Co8Si (I4/mmm), partner: Si(111), face: (3 0 1) | r2SCAN with HSE06's edges | Schottky barrier for electron injection from silicon (111) calculated using r2SCAN with HSE06 band-edge positions: 0.55 eV | hole Schottky barrier at the interface with silicon (111) from r2SCAN using HSE06 band edges: 0.59 eV